With HSE06 (relaxed in HSE06), we obtain for interstitial O in amorphous In-Ga-Zn oxide (In:Ga:Zn = 2:1:1) (mean over sites) (remark: a learned potential made the glass; not checked against measurements; it may sooner change its charge at most sites; a lower hop is often missed) a lowest single-hop barrier (charge -2, the spare oxide ion moves on) of 0.91 eV and a lowest single-hop barrier (charge 0, the O-O bond passes to another pair of O) of 1.41 eV.
With RPBE on rescaled r²SCAN geometries, we obtain for a free-standing (10-11) slab, 0.43 nm thick, of niobium disilicide (NbSi2) [P6222] (11 atomic layers, symmetric Si termination, as-cut d_12 = 0.67 Å to the subsurface Si layer, T = 300 K, I ∥ [1-210]) (remark: not checked against measurements; the relaxation wasn't fully converged; functionals differ widely on its moments; very sensitive to the Fermi level) a ballistic conductance per width of 1.42 G₀/nm, a ballistic conductance per cross-sectional area of 0.255 ×10¹⁵ S/m², a ratio to the bulk's ballistic conductance per area of 0.719, a ratio to the bulk's conductivity (at the same constant relaxation time) of 0.417 and a share of the ballistic conductance in the majority spin channel of 38 %.
With ωB97X-V, we obtain for the first-order saddle point on the gas-phase protolysis pathway from WHCl4 + H2 to WH2Cl3 + HCl (reaction path with spin multiplicity 2) a H-Cl distance (forming bond) of 1.55 Å and a H-Cl Mayer bond order (forming bond) of 0.46.
Calculations on gaseous NiCl2(OH2) (name: aquadichloronickel) with binary-encounter-Bethe (BEB) theory on G0W0 levels//ωB97X-D3(BJ) (remark: not checked against measurements) yield an electron-impact ionization rate coefficient (Maxwellian electrons, kT = 2 eV) of 2.5e-16 m³/s, an electron-impact ionization rate coefficient (Maxwellian electrons, kT = 3 eV) of 2.2e-15 m³/s, an electron-impact ionization rate coefficient (Maxwellian electrons, kT = 5 eV) of 1.5e-14 m³/s and an electron-impact ionization rate coefficient (Maxwellian electrons, kT = 10 eV) of 8.1e-14 m³/s.
With r²SCAN with HSE06 band edges, we obtain for a Pd_Al center in Ga3AlP4 [P-43m] (atomically ordered alloy, growth limit most favourable to defect formation, palladium and aluminum chemical potentials of -0.74 and -1.12 eV, respectively, measured from the elements) (remark: not checked against measurements) a formation energy with Fermi level in mid gap of 2.08 eV.
Calculations on the V_O–Li_Ga pair in monoclinic gallium sesquioxide (charge -1, spin 1/2, on the O site with 3 Ga at a mean 1.91 Å and the Ga site with 6 O at a mean 2.00 Å, about C1 symmetry, nucleus: O with 3 Ga at 1.83 to 1.95 Å, 3.26 Å from the atom with the most spin) with DD-PBE0 on HSE06 geometries (remark: this charge is never the stable one) yield an isotropic ¹⁷O hyperfine coupling a of -12.3 MHz, an axial ¹⁷O hyperfine coupling b (A∥ = a + 2b) of -2.28 MHz, a quadrupole coupling eQVzz/h of ¹⁷O of 5.05 MHz and a net spin on the atom (in its Voronoi cell) of 0.025 electrons.
Calculations on CHCHCHCHC* → CHCHCHC* + CH* on the Si-terminated HfSi(210) surface (b < c < a) with rev-vdW-DF2 (remark: the barrier may be too low, as DFT didn't follow the whole path) yield a C-C distance in the transition state (breaking bond) of 2.24 Å, a magnitude of the transition state's imaginary frequency (rigid slab) of 250 cm-1, a net Bader charge on the adsorbate in the transition state of -3.37 e and a zero-point correction to the forward barrier of -0.08 eV.
Calculations on an O atom (bonded to 4 In; 3.42 Å from the defect) at interstitial H (charge -1; as a hydroxyl; nearest metals In at 2.6 Å, In at 3.0 Å, In at 3.0 Å, In at 3.3 Å and In at 3.3 Å) in amorphous In-Zn oxide (In:Zn = 5:1) with LAK on r²SCAN geometries (remark: such values missed their lab check; a learned potential made the glass; the structure isn't a minimum in HSE06; it may ionize in a larger cell; metals trap two of the electrons, and in HSE06 such forms are almost never as stable as charge +1; includes a lasting rearrangement of the glass; the sign means little, as η is near 1) yield a quadrupole coupling C_Q of ¹⁷O of 1.55 MHz.
With optB88-vdW//rev-vdW-DF2, we obtain for HCN adsorbed on the Si-terminated Mo3Si(110) surface pre-covered by 11.8 N nm⁻² (supercell area of 1.35 nm²) (remark: the same calculation in rev-vdW-DF2 missed its lab check on clean surfaces; the surface itself rearranges; the layer rearranges into a higher form than its reference, and a lower one may exist; the layer has a lower arrangement that the search missed; may include a further rebuilding of the surface) an adsorption energy (negative if bound) of -1.36 eV and a change in adsorption energy from the clean surface (positive if weaker) of 0.08 eV.
With r²SCAN+rVV10, we obtain for a ferroelectric o-phase (Pca21) Hf0.5Zr0.5O2 (001) layer between two grounded Ti-terminated TiN (111) contacts (8 cation planes thick, ordered alloy, rock-salt TiN strained to fit the film, abrupt single-domain model, polarization counted from cubic fluorite, with Nb in place of all the outermost cations and 1/2 O added for each outermost cation at its top interface, polarized toward the top interface, at the interface that the polarization points toward) (remark: not checked against measurements; the film reconstructed here) a distance from the film's outermost cations to the electrode's first plane of 2.51 Å, a buckling of the electrode's first plane of 0.34 Å, a Bader charge of the nearer half of the electrode of 9.11 e/nm², a mean Bader charge of the film's outermost O of -1.31 e and a greatest height of the film's O beyond its outermost cations of 1.35 Å.
With PBEsol ΔSCF on HSE06 geometries, we obtain for an N atom (bonded to 1 Si at 1.89 Å, 1 Al at 1.96 Å and 2 Ga at 1.97 Å; bonded to the added Si; 1.3 Å into the Al0.25Ga0.75N from the interface at the metal face (0001) of Al0.25Ga0.75N) at a Ga dangling bond (backed by three N) with Si in place of the Ga (charge 0; 0.5 Å into the Al0.25Ga0.75N from the interface at the metal face (0001) of Al0.25Ga0.75N) in a stack of SiO2 on the polar faces of Al0.25Ga0.75N (remark: atoms' shifts narrowly missed their lab check; one small model of the interface) a core-level N 1s binding-energy shift (relative to the mean line inside the Al0.25Ga0.75N without the defect) of -0.02 eV, an initial-state part of the N 1s shift (relative to the mean line inside the Al0.25Ga0.75N without the defect) of -0.03 eV and a final-state (screening) part of the N 1s shift (relative to the mean line inside the Al0.25Ga0.75N without the defect) of 0.01 eV.
With TASK on r²SCAN geometries, we obtain for Zn2SnO4 (P4122) with Hf on 6.25% of the Zn sites (1.5×10²¹ cm⁻³) (periodic array of neutral dopants, site beside 6 O, at the undoped r2SCAN lattice, site symmetry 2, no spin-orbit coupling) (remark: not checked against measurements; another form is close in energy, and other methods may prefer it) a Fermi level above the conduction band edge of 1.736 eV.
Calculations on Si–O bond scission by H2F3⁻(aq) in the As-doped oxide cluster model Si(OH)3-OAs(OH)2 (with 3 extra explicit water molecules and 1 M etchant, via an associative route) with ωB97M-V/SMD//B3LYP-D4 (remark: this method missed its lab check) yield a gas-phase electronic part of the Gibbs energy barrier at 25 °C of -122.5 kJ/mol, a continuum solvation part of the Gibbs energy barrier at 25 °C of 102.2 kJ/mol, a zero-point part of the Gibbs energy barrier at 25 °C of 10.8 kJ/mol, a thermal enthalpy part of the Gibbs energy barrier at 25 °C of -3.9 kJ/mol and an entropic (-TΔS) part of the Gibbs energy barrier at 25 °C of 64.8 kJ/mol.
With r²SCAN+rVV10//rev-vdW-DF2, we obtain for H elimination from cyclo[CH2CH2CHCHCH]* on Rh(100) to give CpH* + H* (remark: not checked against measurements) a reaction energy (each species adsorbed separately) of -0.62 eV.
Calculations on the vapor-phase oxidative addition (OA) step Ir(CH2CHCH2)(CO)3 + H2 → IrH2(CH2CHCH2)(CO)3 with ωB97X-D3(BJ) yield a reaction entropy at 298 K and 1 bar of -101.9 J/(mol K) and a zero-point contribution to the reaction enthalpy of 18.0 kJ/mol.
Calculations on an O atom (bonded to 3 In at 2.04 to 2.18 Å) in a-InGaZnO (In:Ga:Zn = 4:1:1) (melt-quench model no. 6, without defects) with r²SCAN with semicore states (remark: such values missed their lab check; a learned potential made the glass) yield a quadrupole coupling C_Q of ¹⁷O of 5.77 MHz.
Calculations on cadmium(II) selenide (CdSe) [P63mc] (wurtzite, (0001)[2-1-10] shear, all other stress components relaxed) with HSE06 on r²SCAN geometries (remark: on a coarse k-mesh that may miss the band edges) yield a band gap (at r2SCAN's highest stress) of 1.09 eV.
Calculations on Cr on Al's site in InAl3P4 [P-43m] (an ordered alloy) with r2SCAN meta-GGA yield a distance from the Cr atom to its nearest neighbour, P (charge +1) of 2.33 Å, a displacement of the Cr atom from the lattice site (charge +1) of 0.01 Å, a distance from the Cr atom to its nearest neighbour, P (charge 0) of 2.38 Å, a displacement of the Cr atom from the lattice site (charge 0) of 0.02 Å, a distance from the Cr atom to its nearest neighbour, P (charge -1) of 2.42 Å and a displacement of the Cr atom from the lattice site (charge -1) of 0.01 Å.
With HSE06 on r²SCAN geometries, we obtain for Si (Fd-3m) with Ti on 3.12% of the Si sites (1.5×10²¹ cm⁻³) (periodic array of neutral dopants, at the undoped r2SCAN lattice, no spin-orbit coupling) (remark: not checked against measurements) a mean energy of the Ti d level in the valence band (above the valence band edge) of -0.44 eV, a bottom of the Ti d level in the valence band (above the valence band edge) of -0.47 eV, a top of the Ti d level in the valence band (above the valence band edge) of -0.42 eV, a filling of the Ti d level in the valence band of 100 % and a share on Ti of the Ti d level in the valence band of 35 %.
Calculations on cleavage along the (100) plane of CuBe [Pm-3m] (cleaved between atomic layers 1.34 Å apart, one surface Cu-terminated and the other Be-terminated) with r²SCAN+rVV10 on r²SCAN geometries (remark: not checked against measurements) yield a relaxed work of separation (both faces together, in the 1×1 cell) of 4.64 J/m², a rigid work of separation (both faces together, unrelaxed) of 4.82 J/m² and a peak traction (in rigid separation, estimated at r2SCAN's peak opening) of 26.6 GPa.
Calculations on the N_i–B_Ga pair in wurtzite gallium mononitride (charge -1, Cs symmetry, local vibrational mode: the 3rd highest of 10, shared by the defect's N and B) with r2SCAN meta-GGA yield an angle of the motion from the c axis (for the defect's B) of 33 degrees.
With PBEsol ΔSCF on r²SCAN+rVV10 geometries, we obtain for an Al atom (bonded to 2 C and Cl, and to As of the surface) of intact adsorbed AlMe2Cl on clean GaAs(110) slab (surface concentration Γ = 0.74 nm⁻²) (remark: its lab check passed, but had no case like this; its calibration, in a metal, may not carry over) a core-level Al 2p3/2 binding energy (from the vacuum level of the adsorbate-free surface, calibrated to one measured line) of 78.02 eV.
With r²SCAN+rVV10, we obtain for Sc adatom on a free-standing GaSe monolayer containing a single top-layer Se vacancy (adsorbed from above) a Bader charge of Sc of 1.39 e, a Hirshfeld moment of Sc of 0.56 μB, a net spin moment of 1 μB, a shortest Sc-Ga distance of 2.65 Å and a shortest Sc-Se distance of 2.73 Å.
With HSE06 hybrid DFT, we obtain for a vacancy of Pt beside an adatom of H in free-standing monolayer 1T-PtSe2 (remark: depends on the cell's size; the same atoms are lower as another defect; a hybrid suits the metal reservoir poorly; not checked against measurements) a formation energy when neutral (from H2 gas and fcc Pt) of 3.63 eV.
With PBE0-D3(BJ)/SMD//B3LYP-D4, we obtain for the reaction of the OH⁻ anion with Zr(OH)3–OZr(OH)3 (model compound for ZrO2) that cleaves the Zr–O linkage in water (hydrolysis route, +1 explicit H2O, 1 M etchant) (remark: this method missed its lab check; the metal has fewer neighbors than in many solids, so may react far more easily than its film; the metal may hold too few waters; with so few waters the barrier may be far off; ωB97M-V's barriers on metals are below measured ones; forms with a further bridge, which can be much lower, were left out) a Gibbs energy barrier at 25 °C (largest rise from the reactants or any minimum reached first) of 49.8 kJ/mol and a log10 of the Eyring rate per bond in s⁻¹ (25 °C, 1 mol/L of etchant) of 4.1.
With r²SCAN + T-matrix, we obtain for a Mo_i center in zinc blende boron monophosphide [F-43m] (electrically neutral) (remark: not checked against measurements; rough, as an atom is too loosely held to be harmonic) a lowest resonant phonon-scattering frequency (sharp or broad, from the scattering phase shifts) of 2.3 THz.
Calculations on Sc on Mg's site next to interstitial H in MgO [Fm-3m] (in its lowest form at each charge) with HSE06 hybrid DFT (remark: the pair may not be bound; not checked against measurements) yield a change in formation energy at a hydrostatic volume change of -1.5% (charge +2, Fermi level at the valence band top) of 170 meV, a change in formation energy at a hydrostatic volume change of +1.5% (charge +2, Fermi level at the valence band top) of -165 meV, a change in formation energy at -2% biaxial strain in the (001) plane in the most favourable orientation (charge +2, Fermi level at the valence band top) of 409 meV, a change in formation energy at +2% biaxial strain in the (001) plane in the most favourable orientation (charge +2, Fermi level at the valence band top) of -254 meV, a change in formation energy at -1% strain under uniaxial stress along [110] in the most favourable orientation (charge +2, Fermi level at the valence band top) of 120 meV and a change in formation energy at +1% strain under uniaxial stress along [110] in the most favourable orientation (charge +2, Fermi level at the valence band top) of -5 meV.
With r2SCAN meta-GGA, we obtain for the recoil ejection of O from the surface of fluorinated bixbyite Y2O3(111), with 3.1 bridging F per nm² (kick along the outward normal to the O atom, which has 4 O-Y bonds to the surface and lies 1.78 Å below the highest atom, 1.94 nm² cell at 0 K) (remark: not checked against measurements) a frozen-atom removal energy (to take neutral O far away with every atom frozen) of 9.85 eV.
Calculations on the C-N pair (interstitial C and interstitial N) in Co [Fm-3m] (108-site supercell, 3.70 Å apart, sharing 1 host neighbour, C beside 6 Co, N beside 6 Co) with r2SCAN meta-GGA yield a change in the relaxation volume on pairing of 0.6 Å³, a largest displacement of a host atom of 0.17 Å, a Bader charge of C of -0.97 e, a shortest C-Co distance of 1.82 Å, a Bader charge of N of -1.22 e and a shortest N-Co distance of 1.84 Å.
Calculations on two-HF cleavage of the Si–C bond of SiF3–CH2SiH3 in aqueous solution, a cluster model of either SiC or SiCO (associative route in 1 M pre-associated etchant with 3 extra explicit solvent waters) with DLPNO-CCSD(T)/CBS//B3LYP-D4 plus ωB97M-V/SMD solvation (remark: this method missed its lab check; the change with temperature is unreliable) yield a log10 of the Eyring rate per bond in s⁻¹ (80 °C, 1 mol/L of preassociated etchant) of -11.4.
With r²SCAN+rVV10, we obtain for polar o-HfO2 with 6.25% of the cations replaced by Ca and 3.12% of the O sites left vacant as compensation (film constrained in plane to the (001) net of the polar phase, biaxially strained by 0%, own lowest-energy orientation, alloy modeled by one Hf30Ca2O62 SQS) (remark: not checked against measurements) a shortest edge of the pseudocubic cell of 5.023 Å, a middle edge of the pseudocubic cell of 5.085 Å and a longest edge of the pseudocubic cell of 5.241 Å.
With LAK on r²SCAN geometries, we obtain for an In atom (bonded to 6 O; 3.96 Å from the defect) at an O vacancy holding one H (charge -1; as H on metal; the missing O was bonded to 2 In and 2 Zn; nearest metals Zn at 2.1 Å, Zn at 2.2 Å, In at 2.5 Å, In at 2.5 Å and In at 3.2 Å) in amorphous In-Zn-O with In:Zn = 2:1 (remark: such values missed their lab check, which had only other elements; a learned potential made the glass; the structure isn't a minimum in HSE06; it may ionize in a larger cell; metals trap two of the electrons, and in HSE06 such forms are almost never as stable as charge +1; includes a lasting rearrangement of the glass) a quadrupole coupling C_Q of ¹¹⁵In of 211 MHz.